Task: estimate the B3LYP-D4/C-PCM with no outer waters result for aqueous-phase [WOF2(OH)(H2O)2] (distorted octahedron, spin multiplicity 2).
Answer: shortest W–F bond distance 1.943 angstrom, longest W–F bond length 1.978 angstrom, W–oxo bond length 1.715 angstrom, d(W–OH) 1.958 angstrom, shortest W–OH2 bond length 2.140 angstrom and largest W–O_w bond distance 2.349 angstrom

Task: estimate the B3LYP-D4/C-PCM with no outer waters result for aqueous [WF7]⁻ (capped octahedral, singlet).
Answer: shortest W–F bond distance 1.898 angstrom and longest W–F bond length 1.918 angstrom